First-principles data

compound & space group & system & theory & volume [Å³/atom] \\
\hline
WO2Cl2 (tungsten dichloride dioxide) & Pmc21, No. 26 & -1% biaxial strain in the (100) plane & rVV10 & 24 \\